First-principles data

## Nb3V3Sn2 [Pmm2]
DFT-r2SCAN results
average volume of niobium atoms by Bader partitioning: 17.2 Å3
average volume of vanadium atoms by Bader partitioning: 13.5 Å3
average volume of tin atoms by Bader partitioning: 22.5 Å3